| Crystal | Space group | System | Method | Result |
|---|---|---|---|---|
| MgMoF6 | R-3 | In substituting for Mo, 1 in 4 | DFT-PBEsol | spin polarisation near the Fermi level 99.26 %; net spin magnetisation per cell 5 μ_B; highest spin magnetic moment among all atomic sites 1.007 μ_B |
| CsScCdBr6 | P312 | Se substituting for Br, 1 in 18 | DFT-HSE06 | calculated maximum bandgap in the neighbourhood of the Fermi energy 1.875 eV; calculated HOMO-LUMO gap 1.751 eV; net spin magnetisation per cell 1 μ_B; highest spin magnetic moment among all atomic sites 0.661 μ_B |